Relaxed structures from a DFT study of a Ga vacancy near the interface of pseudomorphic Al0.25Ga0.75N on GaN(0001)

They can include metastable forms and reference structures, such as a clean host or a free molecule. Learned potentials proposed many of the starting structures, and made any amorphous part.

A periodic cell (Al20Ga139N160, charge +3), relaxed in r2SCAN:
319
Lattice="12.7344 0 0 0 11.0283 0 0 0 25.7721" pbc="T T T"
N 3.183 1.842 0.663
N 6.367 1.843 0.713
N 9.549 1.842 0.668
N 12.733 1.845 0.708
N 1.589 4.601 0.708
N 4.776 4.598 0.713
N 7.956 4.596 0.715
N 11.142 4.599 0.713
N -0.001 7.357 0.668
N 3.182 7.358 0.713
N 6.366 7.354 0.669
N 9.55 7.357 0.714
N 1.593 10.113 0.708
N 4.774 10.11 0.708
N 7.959 10.111 0.712
N 11.139 10.112 0.708
Ga 1.596 0.927 1.319
Ga 4.77 0.922 1.322
Ga 7.964 0.923 1.331
Ga 11.137 0.923 1.324
Ga 0.001 3.681 1.335
Ga 3.18 3.675 1.322
Ga 6.366 3.679 1.343
Ga 9.551 3.673 1.332
Ga 1.585 6.442 1.33
Ga 4.779 6.44 1.331
Ga 7.954 6.438 1.332
Ga 11.148 6.441 1.331
Ga 3.184 9.196 1.335
Ga 6.367 9.186 1.33
Ga 9.55 9.193 1.342
Ga 12.733 9.191 1.324
N 1.589 0.929 3.287
N 4.772 0.919 3.281
N 7.957 0.922 3.293
N 11.136 0.921 3.284
N 0 3.686 3.29
N 3.175 3.683 3.281
N 6.361 3.679 3.301
N 9.55 3.678 3.295
N 1.587 6.446 3.293
N 4.771 6.439 3.294
N 7.953 6.436 3.293
N 11.143 6.44 3.294
N 3.183 9.199 3.292
N 6.364 9.189 3.291
N 9.546 9.192 3.299
N 12.728 9.198 3.285
Ga 3.178 1.841 3.932
Ga 6.359 1.839 3.925
Ga 9.549 1.841 3.93
Ga 12.732 1.843 3.935
Ga 1.588 4.606 3.924
Ga 4.766 4.597 3.926
Ga 7.955 4.597 3.927
Ga 11.141 4.599 3.927
Ga 3.179 7.363 3.928
Ga 6.364 7.352 3.932
Ga 9.545 7.353 3.928
Ga 12.732 7.365 3.932
Ga 1.588 10.125 3.936
Ga 4.776 10.112 3.927
Ga 7.953 10.111 3.928
Ga 11.136 10.114 3.926
N 3.342 1.931 5.823
N 12.577 1.935 5.83
N 1.595 9.945 5.833
N 6.375 1.839 5.882
N 9.535 1.839 5.885
N 1.592 4.612 5.884
N 4.777 4.609 5.883
N 7.957 4.594 5.885
N 11.138 4.607 5.884
N 3.189 7.355 5.885
N 6.369 7.35 5.886
N 9.545 7.35 5.884
N 12.727 7.352 5.887
N 4.785 10.107 5.885
N 7.957 10.105 5.885
N 11.134 10.109 5.886
Ga 4.767 0.902 6.539
Ga 7.96 0.903 6.537
Ga 11.152 0.907 6.539
Ga 0.017 3.685 6.539
Ga 3.167 3.682 6.537
Ga 6.366 3.676 6.528
Ga 9.553 3.676 6.529
Ga 1.592 6.448 6.529
Ga 4.782 6.443 6.538
Ga 7.96 6.431 6.53
Ga 11.137 6.445 6.537
Ga 3.196 9.211 6.542
Ga 6.372 9.187 6.531
Ga 9.548 9.188 6.53
Ga 12.727 9.212 6.54
N 4.78 0.915 8.482
N 7.955 0.914 8.48
N 11.13 0.916 8.483
N 3.183 3.685 8.481
N 6.365 3.675 8.478
N 9.548 3.676 8.477
N 12.73 3.687 8.485
N 1.59 6.436 8.479
N 4.776 6.435 8.481
N 7.956 6.432 8.479
N 11.136 6.436 8.481
N 3.188 9.186 8.488
N 6.366 9.189 8.481
N 9.547 9.19 8.482
N 12.725 9.186 8.484
N 1.585 0.916 8.677
Ga 3.19 1.843 9.097
Ga 6.368 1.838 9.125
Ga 9.541 1.84 9.123
Ga 12.716 1.845 9.1
Ga 1.59 4.6 9.126
Ga 4.776 4.597 9.124
Ga 7.957 4.596 9.123
Ga 11.133 4.599 9.125
Ga 3.183 7.346 9.127
Ga 12.729 7.348 9.124
Ga 6.368 7.352 9.126
Ga 9.544 7.351 9.127
Ga 1.587 10.095 9.107
Ga 4.778 10.107 9.13
Ga 7.955 10.107 9.128
Ga 11.136 10.108 9.128
N 3.188 1.84 11.074
N 6.368 1.835 11.073
N 9.547 1.838 11.069
N 12.726 1.839 11.078
N 1.593 4.598 11.075
N 4.774 4.596 11.073
N 7.96 4.595 11.072
N 11.136 4.597 11.074
N 3.184 7.346 11.076
N 9.548 7.349 11.075
N 12.731 7.349 11.07
N 6.367 7.351 11.071
N 1.589 10.1 11.084
N 4.779 10.108 11.078
N 7.955 10.109 11.076
N 11.141 10.108 11.076
Ga 1.591 0.919 11.705
Ga 4.78 0.917 11.718
Ga 7.959 0.918 11.72
Ga 11.132 0.916 11.716
Ga 3.184 3.682 11.716
Ga 6.368 3.675 11.708
Ga 9.548 3.673 11.719
Ga 12.731 3.683 11.704
Ga 1.589 6.436 11.72
Ga 4.779 6.433 11.72
Ga 7.957 6.431 11.72
Ga 11.139 6.433 11.72
Ga 3.189 9.184 11.708
Ga 6.37 9.185 11.722
Ga 9.546 9.187 11.71
Ga 12.726 9.182 11.719
N 6.366 3.674 13.65
N 12.733 3.673 13.649
N 1.621 0.935 13.666
N 4.744 0.935 13.672
N 7.988 0.935 13.674
N 11.111 0.935 13.672
N 3.183 3.639 13.671
N 9.549 3.639 13.673
N 1.56 6.449 13.674
N 4.805 6.449 13.674
N 7.927 6.449 13.674
N 11.171 6.449 13.674
N -0.001 9.153 13.673
N 3.181 9.189 13.652
N 6.366 9.153 13.675
N 9.549 9.188 13.652
Al 3.182 1.836 14.276
Ga 6.368 1.838 14.293
Al 9.548 1.837 14.279
Ga 12.733 1.836 14.291
Ga 1.591 4.593 14.292
Ga 4.777 4.593 14.293
Ga 7.958 4.594 14.294
Ga 11.138 4.594 14.292
Ga 3.183 7.347 14.294
Al 6.367 7.349 14.282
Ga 9.549 7.35 14.294
Al 12.733 7.347 14.28
Ga 1.59 10.108 14.292
Ga 4.776 10.107 14.293
Ga 7.958 10.107 14.295
Ga 11.14 10.107 14.293
N 3.183 1.836 16.169
N 9.551 1.836 16.172
N 0 1.871 16.244
N 6.367 1.871 16.246
N 1.561 4.575 16.245
N 4.805 4.576 16.246
N 7.928 4.575 16.247
N 11.173 4.576 16.246
N 0 7.351 16.172
N 3.183 7.386 16.246
N 6.367 7.35 16.174
N 9.55 7.385 16.247
N 1.622 10.091 16.245
N 4.744 10.091 16.246
N 7.989 10.09 16.247
N 11.112 10.09 16.246
Al -0.001 3.674 16.846
Al 6.367 3.674 16.847
Al 3.183 9.188 16.846
Al 9.55 9.187 16.847
Ga 1.598 0.921 16.851
Ga 4.769 0.921 16.851
Ga 7.965 0.92 16.852
Ga 11.136 0.921 16.851
Ga 3.184 3.667 16.851
Ga 9.55 3.667 16.851
Ga 1.585 6.436 16.85
Ga 4.782 6.435 16.852
Ga 7.953 6.434 16.853
Ga 11.148 6.435 16.851
Ga 0 9.181 16.851
Ga 6.367 9.181 16.852
N 0 3.675 18.738
N 6.367 3.675 18.74
N 3.183 9.189 18.739
N 9.551 9.189 18.74
N 1.624 0.937 18.807
N 4.743 0.937 18.807
N 7.991 0.937 18.808
N 11.11 0.937 18.808
N 3.183 3.637 18.807
N 9.55 3.637 18.808
N 1.559 6.451 18.807
N 4.808 6.451 18.808
N 7.926 6.45 18.809
N 11.175 6.451 18.808
N 0 9.152 18.808
N 6.367 9.151 18.808
Ga 0 1.843 19.41
Al 3.184 1.837 19.408
Ga 6.367 1.843 19.41
Al 9.551 1.836 19.409
Ga 1.586 4.59 19.409
Ga 4.781 4.59 19.41
Ga 7.954 4.59 19.41
Ga 11.148 4.59 19.409
Al 0 7.35 19.408
Ga 3.184 7.357 19.409
Al 6.367 7.35 19.409
Ga 9.551 7.357 19.41
Ga 1.597 10.105 19.409
Ga 4.77 10.105 19.41
Ga 7.964 10.105 19.41
Ga 11.137 10.105 19.41
N 3.184 1.839 21.3
N 9.55 1.839 21.302
N 0 7.353 21.301
N 6.367 7.352 21.302
N 0 1.876 21.369
N 6.367 1.875 21.37
N 1.559 4.577 21.369
N 4.808 4.577 21.37
N 7.926 4.576 21.371
N 11.175 4.577 21.37
N 3.184 7.39 21.37
N 9.551 7.389 21.371
N 1.624 10.091 21.369
N 4.743 10.091 21.37
N 7.992 10.091 21.37
N 11.11 10.091 21.37
Ga 1.598 0.923 21.966
Ga 4.769 0.922 21.967
Ga 7.965 0.922 21.968
Ga 11.137 0.923 21.968
Al 0 3.676 21.968
Ga 3.184 3.67 21.966
Al 6.367 3.676 21.97
Ga 9.551 3.669 21.968
Ga 1.586 6.437 21.967
Ga 4.781 6.436 21.968
Ga 7.953 6.436 21.97
Ga 11.148 6.437 21.968
Ga 0 9.184 21.967
Al 3.184 9.19 21.968
Ga 6.367 9.183 21.968
Al 9.551 9.19 21.969
N 1.624 0.942 23.927
N 4.74 0.94 23.929
N 7.992 0.94 23.931
N 11.107 0.941 23.929
N 3.182 3.639 23.929
N 9.549 3.639 23.931
N 6.366 3.678 23.869
N 12.732 3.679 23.866
N 1.556 6.456 23.93
N 4.808 6.455 23.931
N 7.923 6.454 23.932
N 11.175 6.455 23.931
N 3.182 9.192 23.866
N 6.367 9.151 23.93
N 9.549 9.191 23.868
N 12.733 9.153 23.929
Al 3.182 1.84 24.528
Ga 6.366 1.843 24.523
Al 9.549 1.84 24.534
Ga 12.733 1.844 24.519
Ga 1.587 4.596 24.52
Ga 4.777 4.595 24.523
Ga 7.954 4.594 24.526
Ga 11.144 4.595 24.523
Al -0.001 7.355 24.533
Ga 3.182 7.358 24.523
Al 6.366 7.353 24.535
Ga 9.549 7.357 24.526
Ga 1.594 10.11 24.519
Ga 4.771 10.108 24.52
Ga 7.961 10.108 24.525
Ga 11.138 10.109 24.521

A periodic cell (Al20Ga139N160, charge +4, net moment 1 μB), relaxed in r2SCAN:
319
Lattice="12.7344 0 0 0 11.0283 0 0 0 25.7721" pbc="T T T"
N 3.196 1.864 0.663
N 6.366 1.861 0.708
N 9.537 1.858 0.664
N 1.598 4.628 0.706
N 4.779 4.621 0.709
N 7.953 4.611 0.709
N 11.13 4.623 0.708
N 3.183 7.386 0.727
N 6.363 7.371 0.668
N 9.542 7.369 0.711
N 12.732 7.378 0.68
N 1.591 10.118 0.718
N 4.763 10.122 0.723
N 7.953 10.125 0.713
N 11.137 10.109 0.72
N 12.732 1.86 0.772
Ga 1.635 0.924 1.253
Ga 4.783 0.935 1.306
Ga 7.949 0.935 1.311
Ga 11.095 0.916 1.258
Ga 3.192 3.702 1.297
Ga 6.364 3.696 1.323
Ga 9.538 3.693 1.307
Ga 12.732 3.746 1.265
Ga 1.591 6.469 1.315
Ga 4.779 6.46 1.319
Ga 7.944 6.45 1.312
Ga 11.137 6.466 1.311
Ga 0.002 9.204 1.328
Ga 6.36 9.199 1.317
Ga 9.532 9.198 1.323
Ga 3.178 9.214 1.352
N 4.776 0.936 3.278
N 7.957 0.936 3.288
N 11.121 0.923 3.296
N 1.611 0.954 3.295
N -0.001 3.727 3.296
N 3.184 3.71 3.271
N 6.36 3.696 3.293
N 9.547 3.691 3.286
N 7.947 6.448 3.285
N 1.589 6.464 3.294
N 4.764 6.469 3.294
N 11.143 6.46 3.29
N 0.011 9.227 3.334
N 6.352 9.207 3.292
N 9.539 9.204 3.295
N 3.142 9.245 3.356
Ga 12.727 1.868 3.457
Ga 3.205 1.881 3.866
Ga 6.364 1.86 3.897
Ga 9.53 1.863 3.892
Ga 1.613 4.632 3.882
Ga 4.779 4.63 3.902
Ga 7.949 4.614 3.906
Ga 11.119 4.625 3.884
Ga -0.001 7.369 3.906
Ga 3.179 7.388 3.916
Ga 6.363 7.372 3.914
Ga 9.534 7.362 3.896
Ga 4.773 10.133 3.916
Ga 7.943 10.123 3.903
Ga 11.124 10.104 3.895
Ga 1.567 10.185 3.95
N 3.391 1.974 5.794
N 9.557 1.849 5.865
N 6.372 1.856 5.87
N 1.613 4.624 5.862
N 4.778 4.632 5.874
N 7.964 4.592 5.874
N 11.133 4.592 5.861
N 9.534 7.34 5.866
N 0.004 7.356 5.88
N 3.173 7.413 5.888
N 6.367 7.364 5.879
N 4.766 10.123 5.89
N 7.948 10.117 5.874
N 11.123 10.077 5.87
N 1.545 10.3 6.093
Ga 4.811 0.906 6.521
Ga 7.916 0.914 6.516
Ga 3.201 3.729 6.524
Ga 6.366 3.693 6.512
Ga 9.532 3.683 6.532
Ga 7.94 6.423 6.519
Ga 1.62 6.494 6.534
Ga 4.781 6.465 6.517
Ga 11.108 6.464 6.52
Ga 9.485 9.143 6.523
Ga 6.365 9.188 6.524
Ga 10.853 0.736 6.618
Ga 0.013 4.026 6.606
Ga 12.64 9.128 6.578
Ga 3.231 9.213 6.592
N 1.176 0.452 6.739
N 1.328 0.57 8.001
N 0.016 3.654 8.447
N 4.791 0.889 8.466
N 7.969 0.899 8.461
N 11.116 0.885 8.468
N 3.185 3.676 8.464
N 6.37 3.66 8.468
N 9.549 3.657 8.47
N 1.597 6.407 8.475
N 4.785 6.426 8.466
N 7.959 6.42 8.467
N 11.137 6.397 8.462
N 3.222 9.142 8.511
N 12.701 9.122 8.489
N 6.372 9.184 8.472
N 9.548 9.169 8.469
Ga 12.69 1.824 9.041
Ga 6.416 1.834 9.135
Ga 4.821 4.621 9.134
Ga 7.957 4.593 9.13
Ga 11.104 4.581 9.148
Ga 6.379 7.347 9.129
Ga 9.541 7.327 9.134
Ga 12.722 7.283 9.149
Ga 1.601 9.935 9.126
Ga 7.958 10.09 9.136
Ga 9.519 1.842 9.151
Ga 3.451 1.969 9.203
Ga 1.617 4.591 9.159
Ga 3.206 7.302 9.154
Ga 4.802 10.081 9.162
Ga 11.125 10.052 9.165
N 0.03 1.804 10.969
N 1.595 10.097 11.031
N 3.192 1.822 11.051
N 6.375 1.821 11.067
N 9.561 1.824 11.067
N 1.599 4.579 11.073
N 4.778 4.581 11.067
N 7.968 4.581 11.067
N 11.15 4.573 11.066
N 0.005 7.329 11.071
N 3.187 7.328 11.082
N 6.373 7.338 11.065
N 9.559 7.331 11.069
N 4.788 10.095 11.085
N 7.964 10.096 11.071
N 11.148 10.091 11.077
Ga 1.596 0.895 11.708
Ga 7.969 0.899 11.74
Ga 11.152 0.903 11.714
Ga 0.008 3.65 11.703
Ga 6.377 3.664 11.725
Ga 9.55 3.662 11.738
Ga 1.594 6.422 11.747
Ga 4.789 6.423 11.742
Ga 7.962 6.419 11.734
Ga 11.145 6.416 11.741
Ga 0.001 9.166 11.733
Ga 3.196 9.171 11.723
Ga 6.381 9.168 11.741
Ga 9.548 9.169 11.729
Ga 4.804 0.89 11.752
Ga 3.191 3.682 11.75
N 1.629 0.927 13.642
N 0.006 3.654 13.628
N 3.185 9.181 13.646
N 4.749 0.928 13.676
N 7.997 0.927 13.675
N 11.126 0.93 13.651
N 3.189 3.628 13.673
N 9.556 3.63 13.672
N 6.372 3.666 13.651
N 1.564 6.436 13.679
N 4.811 6.44 13.678
N 7.933 6.441 13.673
N 11.179 6.437 13.675
N 0.009 9.144 13.666
N 6.373 9.144 13.678
N 9.556 9.179 13.653
Ga 0.008 1.826 14.305
Al 3.187 1.826 14.292
Ga 6.377 1.832 14.314
Al 9.56 1.828 14.289
Ga 1.591 4.581 14.309
Ga 4.785 4.586 14.314
Ga 7.964 4.587 14.311
Ga 11.15 4.58 14.305
Al 0.004 7.341 14.296
Ga 3.188 7.342 14.312
Al 6.374 7.342 14.297
Ga 9.555 7.341 14.312
Ga 1.597 10.1 14.306
Ga 4.78 10.095 14.312
Ga 7.965 10.098 14.314
Ga 11.148 10.1 14.303
N 3.184 1.831 16.172
N 9.558 1.831 16.171
N 0.006 1.868 16.244
N 1.562 4.57 16.247
N 11.18 4.57 16.246
N 0.003 7.349 16.176
N 6.371 7.347 16.178
N 1.626 10.09 16.245
N 11.117 10.088 16.244
N 6.371 1.869 16.252
N 4.808 4.571 16.252
N 7.933 4.571 16.251
N 3.186 7.384 16.251
N 9.556 7.382 16.252
N 4.747 10.086 16.25
N 7.994 10.087 16.253
Ga 1.602 0.918 16.867
Ga 4.771 0.918 16.864
Ga 7.972 0.919 16.864
Ga 11.141 0.918 16.864
Al 0.003 3.67 16.861
Ga 3.185 3.663 16.865
Al 6.371 3.672 16.861
Ga 9.556 3.663 16.863
Ga 1.588 6.432 16.864
Ga 4.785 6.433 16.865
Ga 7.956 6.432 16.866
Ga 11.153 6.431 16.864
Ga 0.003 9.18 16.864
Al 3.185 9.187 16.859
Ga 6.371 9.178 16.865
Al 9.556 9.186 16.858
N 0.002 3.675 18.747
N 6.369 3.678 18.745
N 3.183 9.192 18.745
N 9.555 9.192 18.745
N 1.626 0.94 18.816
N 4.743 0.94 18.814
N 7.995 0.94 18.814
N 11.113 0.939 18.814
N 3.184 3.639 18.815
N 9.554 3.639 18.814
N 1.56 6.452 18.814
N 4.809 6.454 18.814
N 7.928 6.454 18.815
N 11.178 6.452 18.814
N 0.002 9.155 18.814
N 6.369 9.154 18.814
Ga 0.002 1.846 19.422
Al 3.185 1.84 19.419
Ga 6.369 1.846 19.416
Al 9.554 1.84 19.417
Ga 1.587 4.594 19.42
Ga 4.783 4.595 19.416
Ga 7.955 4.594 19.416
Ga 11.151 4.593 19.419
Al 0.002 7.354 19.415
Ga 3.185 7.361 19.416
Al 6.369 7.354 19.416
Ga 9.553 7.36 19.416
Ga 1.599 10.108 19.42
Ga 4.771 10.107 19.416
Ga 7.967 10.107 19.416
Ga 11.139 10.108 19.419
N 3.183 1.844 21.312
N 9.553 1.844 21.31
N 0.001 7.361 21.307
N 6.367 7.36 21.306
N 0 1.883 21.386
N 6.367 1.883 21.375
N 1.558 4.585 21.382
N 4.808 4.585 21.375
N 7.927 4.583 21.374
N 11.177 4.584 21.381
N 3.183 7.398 21.376
N 9.551 7.397 21.376
N 1.624 10.1 21.382
N 4.743 10.097 21.375
N 7.991 10.097 21.376
N 11.11 10.099 21.381
Ga 1.598 0.93 21.973
Ga 4.772 0.928 21.967
Ga 7.963 0.929 21.965
Ga 11.137 0.93 21.973
Al 0 3.685 21.975
Ga 3.186 3.679 21.965
Al 6.367 3.684 21.967
Ga 9.549 3.678 21.965
Ga 1.587 6.449 21.968
Ga 4.781 6.446 21.968
Ga 7.952 6.445 21.966
Ga 11.149 6.447 21.967
Ga 0 9.19 21.967
Al 3.185 9.198 21.97
Ga 6.366 9.19 21.968
Al 9.549 9.198 21.97
N 4.741 0.949 23.935
N 7.991 0.95 23.931
N 9.547 3.65 23.933
N 3.185 3.652 23.933
N 6.365 3.689 23.868
N 12.733 3.688 23.886
N 1.557 6.473 23.938
N 4.806 6.47 23.935
N 7.921 6.466 23.932
N 11.177 6.47 23.936
N -0.001 9.162 23.937
N 3.182 9.204 23.872
N 6.363 9.164 23.936
N 9.547 9.203 23.872
N 1.624 0.953 23.953
N 11.109 0.95 23.953
Al 3.192 1.856 24.518
Ga 6.367 1.856 24.51
Al 9.54 1.854 24.519
Ga 12.733 1.855 24.517
Ga 1.596 4.616 24.502
Ga 4.782 4.612 24.512
Ga 7.95 4.608 24.512
Ga 11.135 4.614 24.504
Ga 3.186 7.374 24.522
Al 6.365 7.367 24.528
Ga 9.544 7.368 24.514
Al 12.733 7.367 24.532
Ga 1.595 10.112 24.509
Ga 4.77 10.118 24.52
Ga 7.956 10.12 24.515
Ga 11.136 10.109 24.511

A periodic cell (Al20Ga139N160, charge +4, net moment 1 μB), relaxed in r2SCAN:
319
Lattice="12.7344 0 0 0 11.0283 0 0 0 25.7721" pbc="T T T"
N 0 1.834 0.719
N 3.204 1.838 0.663
N 6.383 1.833 0.706
N 9.566 1.827 0.679
N 1.587 4.577 0.725
N 4.789 4.585 0.708
N 7.967 4.584 0.712
N 11.157 4.575 0.73
N 0.001 7.328 0.671
N 3.19 7.326 0.709
N 6.375 7.342 0.664
N 9.559 7.341 0.715
N 4.793 10.101 0.701
N 7.969 10.101 0.71
N 11.135 10.108 0.721
N 1.6 10.097 0.773
Ga 4.795 0.915 1.295
Ga 7.974 0.913 1.312
Ga 11.146 0.918 1.329
Ga 1.609 0.956 1.253
Ga 3.197 3.676 1.306
Ga 6.379 3.667 1.323
Ga 9.553 3.662 1.321
Ga 1.591 6.416 1.313
Ga 4.798 6.419 1.309
Ga 7.96 6.423 1.314
Ga 11.142 6.413 1.321
Ga 3.233 9.154 1.264
Ga 6.386 9.171 1.306
Ga 9.546 9.174 1.324
Ga 12.7 9.151 1.261
Ga 0.003 3.659 1.354
N 1.624 0.92 3.295
N 4.797 0.906 3.269
N 7.98 0.91 3.287
N 11.175 0.912 3.334
N 3.19 3.673 3.28
N 6.376 3.666 3.293
N 9.559 3.663 3.294
N 1.591 6.415 3.296
N 4.785 6.425 3.286
N 7.962 6.422 3.287
N 11.153 6.407 3.3
N 3.216 9.162 3.294
N 6.377 9.176 3.281
N 9.557 9.171 3.296
N 12.721 9.165 3.3
N 0.016 3.616 3.36
Ga 1.605 10.088 3.458
Ga 3.223 1.837 3.865
Ga 6.389 1.833 3.898
Ga 9.558 1.836 3.909
Ga 1.602 4.575 3.918
Ga 4.789 4.585 3.896
Ga 7.966 4.587 3.909
Ga 11.148 4.564 3.92
Ga 0.001 7.317 3.901
Ga 3.191 7.316 3.886
Ga 6.379 7.341 3.905
Ga 9.552 7.329 3.905
Ga 4.806 10.11 3.877
Ga 7.965 10.102 3.893
Ga 11.125 10.099 3.897
Ga 0.045 1.779 3.952
N 3.392 1.96 5.792
N 6.383 1.837 5.87
N 9.562 1.841 5.877
N 11.165 4.542 5.891
N 1.585 4.593 5.894
N 4.782 4.597 5.87
N 7.963 4.588 5.877
N 0.001 7.339 5.874
N 3.169 7.341 5.864
N 9.553 7.332 5.877
N 6.367 7.355 5.875
N 4.787 10.12 5.855
N 7.957 10.117 5.864
N 11.109 10.109 5.872
N 0.142 1.707 6.095
Ga 4.815 0.912 6.52
Ga 7.956 0.919 6.516
Ga 3.183 3.723 6.523
Ga 6.376 3.674 6.513
Ga 9.539 3.675 6.532
Ga 1.585 6.428 6.541
Ga 4.81 6.405 6.514
Ga 7.953 6.418 6.519
Ga 11.106 6.375 6.525
Ga 6.412 9.18 6.517
Ga 9.486 9.157 6.522
Ga 11.034 0.873 6.58
Ga 0.023 3.706 6.595
Ga 3.479 9.028 6.604
Ga 12.423 9.023 6.622
N 0.978 0.799 6.74
N 1.158 0.87 8.004
N 3.167 9.218 8.446
N 4.761 0.921 8.46
N 7.935 0.922 8.464
N 11.068 0.922 8.491
N 3.159 3.711 8.467
N 6.345 3.688 8.469
N 9.528 3.689 8.478
N 12.704 3.739 8.513
N 1.577 6.448 8.478
N 7.939 6.446 8.467
N 4.755 6.464 8.46
N 11.119 6.45 8.467
N 6.343 9.207 8.462
N 9.525 9.197 8.468
N 12.688 9.181 8.471
Ga 1.553 10.079 9.041
Ga 6.392 1.863 9.134
Ga 9.488 1.867 9.148
Ga 12.584 1.935 9.128
Ga 4.792 4.648 9.135
Ga 7.941 4.616 9.131
Ga 3.162 7.338 9.15
Ga 6.361 7.369 9.128
Ga 9.522 7.36 9.134
Ga 7.937 10.12 9.136
Ga 3.417 2.005 9.2
Ga 1.572 4.623 9.165
Ga 11.088 4.633 9.154
Ga 12.709 7.321 9.155
Ga 4.787 10.13 9.155
Ga 11.081 10.123 9.166
N 3.166 1.857 11.049
N 12.72 1.851 11.033
N 1.571 10.155 10.969
N 6.347 1.849 11.066
N 9.529 1.855 11.073
N 1.579 4.618 11.086
N 4.754 4.615 11.067
N 7.942 4.61 11.069
N 11.119 4.615 11.083
N 3.164 7.374 11.068
N 6.35 7.367 11.061
N 9.534 7.363 11.07
N 12.719 7.37 11.071
N 4.762 10.125 11.069
N 7.939 10.124 11.07
N 11.124 10.124 11.079
Ga 1.565 0.937 11.709
Ga 4.776 0.923 11.748
Ga 7.943 0.929 11.741
Ga 11.115 0.935 11.734
Ga 6.354 3.694 11.725
Ga 9.527 3.693 11.743
Ga 12.714 3.701 11.725
Ga 7.941 6.446 11.733
Ga 1.574 6.457 11.747
Ga 4.766 6.457 11.737
Ga 11.12 6.452 11.745
Ga 3.162 9.216 11.702
Ga 6.358 9.195 11.738
Ga 9.526 9.196 11.73
Ga 12.719 9.21 11.715
Ga 3.166 3.717 11.752
N 1.611 0.95 13.642
N 12.722 3.686 13.647
N 3.162 9.209 13.628
N 4.729 0.95 13.672
N 7.975 0.948 13.677
N 11.102 0.951 13.667
N 3.171 3.651 13.676
N 6.352 3.688 13.651
N 9.537 3.653 13.679
N 1.549 6.465 13.678
N 4.791 6.465 13.673
N 7.914 6.463 13.673
N 11.162 6.466 13.679
N 6.352 9.167 13.674
N 9.537 9.202 13.654
N 12.73 9.173 13.652
Al 3.169 1.849 14.292
Ga 6.357 1.853 14.313
Al 9.538 1.851 14.295
Ga 12.723 1.85 14.307
Ga 1.576 4.607 14.313
Ga 4.766 4.609 14.314
Ga 7.945 4.608 14.312
Ga 11.129 4.607 14.312
Ga 3.171 7.37 14.307
Al 6.356 7.363 14.296
Ga 9.536 7.364 14.313
Al 12.723 7.369 14.293
Ga 1.579 10.125 14.306
Ga 4.759 10.117 14.307
Ga 7.946 10.12 14.313
Ga 11.131 10.121 14.304
N 3.172 1.845 16.172
N 9.544 1.845 16.176
N 12.728 1.88 16.246
N 3.175 7.4 16.247
N 6.358 7.36 16.177
N 12.726 7.365 16.174
N 1.614 10.102 16.244
N 4.733 10.099 16.246
N 11.105 10.099 16.245
N 6.357 1.881 16.252
N 1.552 4.586 16.251
N 4.796 4.586 16.252
N 7.919 4.585 16.252
N 11.166 4.585 16.251
N 9.542 7.395 16.253
N 7.981 10.099 16.253
Ga 1.59 0.93 16.868
Ga 4.759 0.93 16.864
Ga 7.958 0.93 16.865
Ga 11.129 0.929 16.864
Ga 3.175 3.675 16.865
Al 6.359 3.684 16.861
Ga 9.543 3.676 16.864
Al 12.726 3.683 16.86
Ga 1.576 6.448 16.864
Ga 4.773 6.446 16.865
Ga 7.944 6.444 16.866
Ga 11.142 6.446 16.865
Al 3.174 9.199 16.86
Ga 6.358 9.19 16.865
Al 9.544 9.197 16.859
Ga 12.726 9.192 16.866
N 6.362 3.68 18.746
N 12.73 3.678 18.746
N 3.177 9.195 18.747
N 9.548 9.194 18.745
N 1.62 0.94 18.817
N 4.737 0.941 18.815
N 7.988 0.942 18.814
N 11.107 0.941 18.815
N 3.178 3.64 18.814
N 9.547 3.641 18.813
N 1.554 6.456 18.814
N 4.802 6.456 18.814
N 7.922 6.455 18.815
N 11.172 6.456 18.815
N 6.361 9.156 18.814
N 12.731 9.156 18.816
Al 3.179 1.841 19.419
Ga 6.364 1.848 19.416
Al 9.547 1.841 19.416
Ga 12.73 1.847 19.42
Ga 1.581 4.594 19.416
Ga 4.777 4.595 19.416
Ga 7.95 4.594 19.417
Ga 11.144 4.595 19.417
Ga 3.179 7.362 19.419
Al 6.363 7.355 19.415
Ga 9.547 7.362 19.417
Al 12.73 7.356 19.419
Ga 1.593 10.109 19.422
Ga 4.764 10.108 19.419
Ga 7.961 10.109 19.416
Ga 11.133 10.109 19.42
N 3.181 1.836 21.312
N 9.552 1.837 21.307
N 6.368 7.35 21.305
N 12.733 7.352 21.313
N 0.001 1.873 21.382
N 6.368 1.874 21.375
N 1.558 4.575 21.376
N 4.807 4.574 21.375
N 7.928 4.574 21.376
N 11.175 4.574 21.377
N 3.182 7.389 21.381
N 9.551 7.388 21.377
N 1.623 10.089 21.386
N 4.741 10.088 21.38
N 7.993 10.089 21.375
N 11.111 10.089 21.382
Ga 1.597 0.921 21.973
Ga 4.772 0.922 21.964
Ga 7.967 0.921 21.967
Ga 11.134 0.922 21.968
Al -0.001 3.675 21.971
Ga 3.183 3.67 21.967
Al 6.369 3.675 21.968
Ga 9.551 3.667 21.971
Ga 1.584 6.433 21.967
Ga 4.783 6.434 21.964
Ga 7.953 6.434 21.967
Ga 11.146 6.432 21.969
Al 3.183 9.188 21.975
Ga 6.37 9.18 21.963
Al 9.55 9.187 21.97
Ga 12.733 9.181 21.974
N 4.748 0.935 23.932
N 8.001 0.934 23.934
N 11.111 0.934 23.937
N 3.185 3.634 23.936
N 9.556 3.629 23.94
N 0.002 3.67 23.873
N 6.372 3.672 23.868
N 1.558 6.442 23.938
N 4.815 6.447 23.931
N 7.929 6.447 23.933
N 11.178 6.442 23.938
N 6.374 9.143 23.93
N 3.184 9.184 23.885
N 9.554 9.182 23.873
N 1.629 0.932 23.953
N 0.002 9.144 23.955
Al 3.196 1.838 24.518
Ga 6.378 1.839 24.51
Al 9.555 1.833 24.533
Ga 12.73 1.841 24.511
Ga 1.588 4.582 24.519
Ga 4.786 4.587 24.51
Ga 7.961 4.588 24.515
Ga 11.149 4.584 24.524
Al 0 7.335 24.524
Ga 3.188 7.337 24.504
Al 6.374 7.345 24.523
Ga 9.553 7.347 24.516
Ga 1.597 10.1 24.517
Ga 4.786 10.104 24.499
Ga 7.966 10.103 24.512
Ga 11.133 10.107 24.512
